Calculated properties

## RbCdGeAs2 (P-1)
mBJ results
calculated band gap in mBJ: 1.36 eV

## monoclinic indium tantalate
mBJ results
calculated band gap in mBJ: 5.25 eV